Calculated properties

Calculations on Ge(111) with a TaN overlayer with r2SCAN with HSE06 band edges (remark: this method failed its lab check) yield an electron barrier of 0.57 eV and a hole barrier of 0.08 eV. In experiments on TaN on Ge, the Schottky barrier for electrons is 0.22 eV (n-type, sputtered nitride with 54.2% N).
Calculations on tetragonal TiAl(110)/cubic InP(110) with r2SCAN+rVV10 with HSE06 band edges (remark: this method failed a lab check: a barrier's change between two metals on one substrate) yield an electron barrier of 0.38 eV and a hole barrier of 1.00 eV.
Calculations on cubic SrPd2(111)/monoclinic Nb2O5(100) with r2SCAN+rVV10 with HSE06 band edges (remark: this method failed a lab check: a barrier's change between two metals on one substrate) yield an electron barrier of 0.24 eV and a hole barrier of 3.87 eV.
With r2SCAN+rVV10 with HSE06 band edges, we obtain for hexagonal La(0001)/orthorhombic CaB2O4(001) (remark: this method failed a lab check: a barrier's change between two metals on one substrate) an electron barrier of 1.69 eV and a hole barrier of 5.53 eV.
With r2SCAN+rVV10 with HSE06 band edges, we obtain for cubic MgAg(100)/tetragonal ZrO2(001) (remark: this method failed a lab check: a barrier's change between two metals on one substrate) an electron barrier of 0.63 eV and a hole barrier of 5.07 eV.
With r2SCAN with HSE06 band edges, we obtain for ScNi5 on AlN(0001) (remark: this method failed its lab check) an electron barrier of 3.13 eV and a hole barrier of 2.48 eV.
With r2SCAN with hybrid band edges, we obtain for a-Sc0.8Ho0.2O1.09N0.27/single-layer WSe2 (remark: a learned potential made the glass; this method failed its lab check; 4f levels left out) an electron barrier of 2.282 eV and a hole barrier of 0.401 eV.
Calculations on Pa-3 PdAs2(111) on R-3c Al2O3(0001) with r2SCAN+rVV10 with HSE06 band edges (remark: this method failed a lab check: a barrier's change between two metals on one substrate) yield an electron barrier of 4.78 eV and a hole barrier of 3.42 eV.
Calculations on a-Y2O3/InAs with r2SCAN with hybrid band edges (remark: a learned potential made the glass; this method failed its lab check) yield an electron barrier of 2.838 eV and a hole barrier of 2.389 eV.
With r2SCAN+rVV10 with HSE06 band edges, we obtain for a Ni(001)/Li3PO4(110) stack an electron barrier of 4.21 eV.
With r2SCAN meta-GGA, we obtain for N-doped TiC(111)/4H-SiC(0001) interface (N on C site) (3.05×10¹⁴ per cm²) (remark: the cell has a built-in field; a lone dopant may differ; an idealized interface; this method failed its lab check on Si and Ge) an electron barrier of 1.08 eV and a hole barrier of 1.52 eV.
Calculations on La in place of Ti at the interface of C49-TiSi2(021) on Si(110) (1.19×10¹⁴ per cm²) with r2SCAN meta-GGA (remark: an idealized interface; this method failed its lab check) yield an electron barrier of 0.38 eV and a hole barrier of 0.40 eV.
With r2SCAN+rVV10 with HSE06 band edges, we obtain for WC-type ZrTe(10-10)/orthorhombic Rh2S3(100) (remark: this method failed a lab check: a barrier's change between two metals on one substrate) an electron barrier of 0.62 eV and a hole barrier of 0.53 eV.
With r2SCAN+rVV10 with HSE06 band edges, we obtain for Fm-3m Co(100) on Pna21 LiB3O5(100) (remark: this method failed a lab check: a barrier's change between two metals on one substrate) an electron barrier of 3.74 eV and a hole barrier of 4.67 eV.
With r2SCAN+rVV10 with HSE06 band edges, we obtain for a Pt(111)/LaOBr(001) stack an electron barrier of 2.22 eV.
With r2SCAN with HSE06 band edges, we obtain for 6H-SiC(000-1) with a Ni2In3 overlayer (remark: this method failed its lab check) an electron barrier of 1.16 eV and a hole barrier of 1.75 eV.